First-principles data

formula, space group, case, method, remark, result
the gas-phase reaction Zn(C2H5)I → ZnHI + C2H4, -, -, PBE0-D3(BJ), not checked against measurements, reaction enthalpy at 298 K 121.3 kJ/mol; reaction entropy at 298 K and 1 bar 134 J/(mol K)
reaction MoCp(CO)2(NO)* → Mo(CO)2(NO)* + (Cp)* on Mo(110), -, -, harmonic transition-state theory on r2SCAN+rVV10//rev-vdW-DF2, the same calculation in rev-vdW-DF2 missed its lab check on barriers; it probably has a faster way to split; DFT didn't follow the whole path, "log10 of the forward rate constant in s⁻¹ (200 °C) -16.3; log10 of the forward rate constant in s⁻¹ (300 °C) -11.1; log10 of the forward rate constant in s⁻¹ (400 °C) -7.4; log10 of the backward rate constant in s⁻¹ (300 °C, per site at unit coverages) -11.4; log10 of the reaction probability per collision from the gas (300 °C) 0.0"
cubic IrAl intermetallic, "Pm-3m, #221", "random distribution of interstitial oxygen, concentration of 11.8 per 100 host sites", PBEsol, "a cell changed shape, which a film might not allow; not fully relaxed", density 12.6 g/cm³; volume change from the perfect crystal with as many sites (uncertain by 0.5 points or more) 9.5 %
amorphous InGaZnO4 of low density (5.24 g/cm³), -, "In atom (neighbours O at 2.09, 2.10, 2.10, 2.14 and 2.23 Å; nearest metal Zn at 2.93 Å; 3.35 Å from the defect) at interstitial H (charge 0; as H on metal; nearest metals Zn at 1.8 Å, Ga at 3.1 Å, Zn at 3.2 Å, In at 3.2 Å and In at 3.3 Å)", HSE06 on r2SCAN geometries, a learned potential made the glass; this method's Ga and In couplings were 30 to 70% too small in two measured radicals; the isotropic part lacks core polarization; this form is never the stable one in HSE06, isotropic ¹¹⁵In hyperfine coupling -14.9 MHz; principal ¹¹⁵In hyperfine value (smallest in size) -14.6 MHz; principal ¹¹⁵In hyperfine value (middle in size) -14.8 MHz; principal ¹¹⁵In hyperfine value (largest in size) -15.4 MHz
rutile MgF2, -, S-for-F substitution, DD-RSH-CAM, a lower state may be missing; an unsure finite-size correction; a charge may not be stable; the carriers may be the host's own; the host's gap may be too wide; this method missed its lab check, transition level above valence band (+5/+4) 3.49 eV; transition level below conduction band (+5/+4) 10.72 eV
clean Ru(0001), -, "F atom (bonded to C; F-C 1.35 Å; one of 3 alike) of intact adsorbed hexafluoroacetylacetone (enol), areal coverage of 0.99 per square nanometer", PBEsol ΔSCF on r2SCAN+rVV10 geometries, "its lab check passed, but had no case like this", "core-level F 1s binding energy (from the Fermi level, calibrated to one measured line) 687.07 eV"
neutral Pd atom interacting with a neutral Xe atom in vacuum, -, "zero of energy at infinitely separated atoms, lowest electronic state obtained", scalar-relativistic ωB97M-V, not checked against measurements, interaction energy (0.35 Å apart) 9181.9 eV; interaction energy (0.4 Å apart) 6372.8 eV; interaction energy (0.45 Å apart) 4620.2 eV; interaction energy (0.5 Å apart) 3433.3 eV; interaction energy (0.6 Å apart) 1949.1 eV; interaction energy (0.7 Å apart) 1132.1 eV
"4H-SiC(0001), with one OH on each top Si atom", -, "reaction O-H* + Hf(NMe2)4 → O-Hf(NMe2)3* + HNMe2 (first ligand exchange), A = 0.98 nm² per surface cell", r2SCAN+rVV10, not checked against measurements; on the hexagonally stacked one of this polytype's two terraces, "adsorption energy before reaction (negative if bound) -0.90 eV; reaction energy (from the separated reactants to the separated products, at the best site found) -2.05 eV"
c-Si, -, "substitutional Zn dopant next to interstitial Fe, charge -1, spin 3/2, about C3v symmetry, nucleus: Si with 4 Si at 2.34 to 2.37 Å, 4.44 Å from the atom with the most spin, mean of 6 alike", HSE06, the isotropic part lacks core polarization, principal ²⁹Si hyperfine value (smallest in size) -2.48 MHz; principal ²⁹Si hyperfine value (middle in size) -2.73 MHz; principal ²⁹Si hyperfine value (largest in size) -3.52 MHz
ScF3(100) at its fivefold site, -, "ligand transfer F* + HCl → Cl* + HF, which hands Cl to a top Sc atom (originally bonded to 5 F), 1.62 nm² cell", r2SCAN+rVV10, the saddle covers only a later part of the step; the saddle may be that of another motion, Bader charge of the reacting F atom at the transition state -0.73 e; Bader charge of the reacting H atom at the transition state 0.75 e; Bader charge of the reacting Cl atom at the transition state -0.69 e
"β-Si3N4(0001) with mixed OH/NH termination (6.0 and 6.0 groups per nm², respectively)", -, "reaction O-H* + Ru(EtCp)2 → O-Ru(EtCp)* + EtCpH (Ru(EtCp)2 = bis(ethylcyclopentadienyl)ruthenium) at a full inhibitor layer of (dimethylamino)trimethylsilane (bound by SiMe3(NMe2) + H* → SiC3H9* + C2H7N; 2.0 per nm²), 1.50 nm² supercell, gas pressure 10 Pa", transition-state theory on rev-vdW-DF2//r2SCAN+rVV10, not checked against measurements; an unconfirmed saddle; the slab has a lower form; with estimated vibrations, Arrhenius activation energy of the reaction from the adsorbed state (250 °C) 3.43 eV; log10 of the rate constant of the reaction from the adsorbed state in s⁻¹ (250 °C) -19.9; log10 of the reverse rate constant in s⁻¹ (250 °C) 11.5; log10 of the reaction probability per collision (250 °C) -33.8
CF2 on fluorinated monoclinic HfO2(-111) with 18.3 F/nm², -, molecularly adsorbed at 0.76 per nm², RPA@PBEsol//r2SCAN+rVV10, "not checked against measurements; the surface is metastable, as it has a lower form", adsorption energy (negative if bound) -0.70 eV
reaction GeH(OH)(g) + e⁻ → GeH⁺(g) + OH(g) + 2e⁻, -, -, CCSD(T)//ωB97X-D3(BJ), not checked against measurements, thermochemical threshold energy at 0 K 12.07 eV
"aqueous conversion of [Ce(SO4)(OH)(H2O)6] (dodecahedral, doublet, ligand bound by 1 sulfuryl O) to [Ce(SO4)(OH)(H2O)4] (octahedral, doublet, ligand bound by 1 sulfuryl O)", -, "balanced by liquid water; ligand, in any protonation state: sulfate", r2SCAN-D4/SMD//B3LYP-D4 with no outer waters, "not checked against measurements; Ce's f orbital was held fixed, which can move it by several kJ/mol", standard Gibbs energy change at 25 °C 5.8 kJ/mol
GaN (P63mc) with Te on 2.08% of the N sites (9.2×10²⁰ cm⁻³), -, "periodic array of neutral dopants, at the undoped r2SCAN lattice", r2SCAN, not checked against measurements, change from spin-orbit coupling in the Fermi level's depth in the band (undoped host with as many electrons in rigid bands) 0.000 eV
"Si–N bond-breaking step in wet etching of silicon nitride by aqueous HF2⁻ (Si(NH2)-NH at one corner of a Si4(NH)6 cage cluster, H at the others)", -, "plus 3 explicit H2O, etchant conc. 1 M, proceeding associatively", B3LYP-D4/C-PCM, this method missed its lab check; ωB97M-V's Si-N barriers are far below those from measured etch rates, Gibbs energy rise at 25 °C (between the two points that set ωB97M-V's barrier) 33.8 kJ/mol
hexagonal GaN, -, "N monovacancy next to interstitial H, charge +1, spin 1/2, about Cs symmetry, nucleus: Ga with 1 H at 1.79 Å and 3 N at 1.90 to 1.93 Å, 3.43 Å from the atom with the most spin", DD-PBE0 on HSE06 geometries, this charge is never the stable one, quadrupole coupling eQVzz/h of ⁶⁹Ga 55.2 MHz; net spin on the atom (in its Voronoi cell) 0.010 electrons
dissociation of Al(CH3CH(CH2)CH3)3I* into Al(CH3CH(CH2)CH3)2I* and CH3CH(CH2)CH3* on Al/Sc-terminated Al3Sc(111), -, -, optB88-vdW//rev-vdW-DF2, the same calculation in rev-vdW-DF2 missed its lab check; an adsorbate has partly split, activation barrier from the adsorbed reactant 0.55 eV
hexagonal molybdenum nickel phosphide MoNiP, "P-62m, #189", r²SCAN geometry, LAK + Boltzmann transport with a constant mean free path, the same calculation in r2SCAN missed its lab check, ordinary weak-field Hall coefficient at 295 K (negative if electron-like) (field along a) -6.06 ×10⁻¹⁰ m³/C; ordinary weak-field Hall coefficient at 295 K (negative if electron-like) (field along c) -6.03 ×10⁻¹⁰ m³/C; ordinary weak-field Hall coefficient at 295 K (negative if electron-like) (averaged over directions) -6.05 ×10⁻¹⁰ m³/C
non-crystalline Al2O3 with 7.2 surface OH groups per square nanometer, -, "reaction O-H* + WCl5 → O-WCl4* + HCl at a full inhibitor layer of (dimethylamino)trimethylsilane (bound by SiMe3(NMe2) + H* → SiC3H9* + C2H7N; 2.7 per nm²), A = 1.11 nm² per cell", optB88-vdW//r2SCAN+rVV10, not checked against measurements; one patch of a glass that a learned potential made; the slab has a lower form, reaction energy (from the separated reactants to the adsorbed products) -0.08 eV; reaction energy (from the separated reactants to the separated products) -0.34 eV
oxygen-vacancy–fluorine complex near the interface of an amorphous HfO2 film on amorphous In3GaZn2O8, -, 2.9 angstroms inside the In3GaZn2O8 (amorphous) from interface 1, HSE06, one site in one model; includes a wider rearrangement of the stack; a lower structure may be missing; not checked against measurements, binding energy (positive if bound) relative to a free F atom (Fermi level at the VBM of amorphous In3GaZn2O8) 2.45 eV; binding energy (positive if bound) relative to a free F atom (Fermi level at mid-gap of amorphous In3GaZn2O8) 3.58 eV; binding energy (positive if bound) relative to a free F atom (Fermi level at the CBM of amorphous In3GaZn2O8) 4.71 eV
pseudomorphic Nb on Au(110), -, -, PBEsol, the same calculation in r2SCAN+rVV10 missed its lab check on wetting, "energy per atom to add monolayer 1 from the unstrained bulk metal (negative if it wets) 1.04 eV; energy per atom to add monolayer 2 from the unstrained bulk metal 0.08 eV; energy per atom to add monolayer 3 from the unstrained bulk metal -0.05 eV; change in surface energy from the first monolayer, against the bulk metal 1.41 J/m²; energy per atom to bury the first monolayer under the substrate's top layer -1.17 eV"
gaseous Si(SiCl3)Cl2, -, name: dichloro(trichlorosilyl)silicon, ωB97M-V without VV10//ωB97X-D3(BJ), not checked against measurements, mean static electronic polarizability 18.3 Å³
"aqueous GeH(SiH3)F-SiH3 + HF2⁻ reaction (Ge–Si cleavage, SiGe cluster model)", -, "plus 3 explicit H2O, etchant conc. 1 M, proceeding associatively", r2SCAN-D4/SMD//B3LYP-D4, this method missed its lab check, "Gibbs energy of the reactant complex relative to the separated reactants (25 °C) 21.2 kJ/mol; Gibbs energy of the first transition state relative to the separated reactants (Ge-F forms, 25 °C) 39.9 kJ/mol; Gibbs energy of the first intermediate relative to the separated reactants (adduct, 25 °C) 17.1 kJ/mol; Gibbs energy of the second intermediate relative to the separated reactants (with the bond broken and a new group on the center, 25 °C) 134.1 kJ/mol; Gibbs energy of the third transition state relative to the separated reactants (Ge-F forms and 2 H transfers, 25 °C) 136.5 kJ/mol; Gibbs energy of the product complex relative to the separated reactants (25 °C) -12.7 kJ/mol"
clean (110)-oriented RuAl surface, -, "surface Ru atom (bonded to 6 Al and 4 Ru, and to 2 Cl of the adsorbate; 0.2 Å above the adsorbate-free surface's top heavy atom) beside reacted SnCl4 (split into Cl2Sn (on Ru) and 2 × Cl (on Al and Ru)), areal coverage of 1.00 per square nanometer", PBEsol ΔSCF on r2SCAN+rVV10 geometries, "its lab check passed, but had no case like this; its calibration, in a metal, may not carry over; other products may be lower", "core-level Ru 3d5/2 binding energy (from the Fermi level, calibrated to one measured line) 278.89 eV"
gas-phase dissociative electron attachment e⁻ + ZnEt(OtBu) → Zn(OtBu)⁻ + C2H5, -, -, r2SCAN-D4//ωB97X-D3(BJ), not checked against measurements, thermochemical threshold energy at 0 K 1.12 eV
α-cristobalite SiO2(101) at a surface fluorine density of 4.9 nm⁻², -, "ligand transfer F* + Si(CH3)3(NMe2) → NMe2* + SiF(CH3)3, which hands NMe2 to a top Si atom (originally bonded to 3 O and 1 F), surface area of 1.63 nm² per cell", RPBE//r2SCAN+rVV10, not checked against measurements, "adsorption energy before reaction (negative if bound) 0.91 eV; reaction energy (from the separated reactants to the separated products) -0.21 eV; reaction energy (from the separated reactants to the adsorbed products, before desorption) 0.09 eV; desorption energy of the gaseous product -0.30 eV"
"amorphous multicomponent oxide with In, Ga and Zn cations in a mole ratio of 4:2:3", -, "O atom (bonded to 3 In and 1 Zn; 3.77 Å from the defect) at an O vacancy (charge 0; the missing O was bonded to 4 In; nearest metals In at 2.2 Å, In at 2.2 Å, In at 2.4 Å, In at 2.4 Å and In at 3.1 Å)", LAK on r2SCAN geometries, such values missed their lab check; a learned potential made the glass, quadrupole coupling C_Q of ¹⁷O 3.65 MHz
reaction AlH2(EtCp)* → AlH(EtCp)* + H* on Al/Ni-terminated NiAl(110), -, -, r2SCAN+rVV10//rev-vdW-DF2, this method puts whole depositions too far uphill, reaction energy (each species adsorbed separately) -0.13 eV
"amorphous multicomponent oxide with In, Ga and Zn cations in a mole ratio of 1:3:6", -, "Ga atom (neighbours O at 1.80, 1.83, 1.86 and 1.93 Å; nearest metal Zn at 3.02 Å; 3.93 Å from the defect) at an O vacancy (charge +1; the missing O was bonded to 1 Ga and 3 Zn; nearest metals Zn at 1.7 Å, Zn at 1.7 Å, Zn at 2.5 Å, Ga at 2.8 Å and Zn at 3.1 Å)", HSE06 on r2SCAN geometries, not checked against measurements; a learned potential made the glass; this method's Ga and In couplings were 30 to 70% too small in two measured radicals; the isotropic part lacks core polarization; this form is never the stable one in HSE06, isotropic ⁶⁹Ga hyperfine coupling 41.8 MHz; principal ⁶⁹Ga hyperfine value (smallest in size) 40.3 MHz; principal ⁶⁹Ga hyperfine value (middle in size) 40.6 MHz; principal ⁶⁹Ga hyperfine value (largest in size) 44.4 MHz
reaction Al(C2H5)2(acac)* → Al(C2H5)2* + acac* on Al-terminated θ-CuAl2(001), -, acac: acetylacetonate, r2SCAN+rVV10//rev-vdW-DF2, this method puts whole depositions too far uphill; the surface itself rearranges, reaction energy (each species adsorbed separately) 0.33 eV
ZnO (P63mc) with Mo on 2.08% of the Zn sites (8.8×10²⁰ cm⁻³), -, "periodic array of neutral dopants, at the undoped r2SCAN lattice, no spin-orbit coupling", LAK on r2SCAN geometries, the same calculation in HSE06 missed its lab check, optical effective mass of the electrons 0.542 m_e; unscreened plasma energy 2.12 eV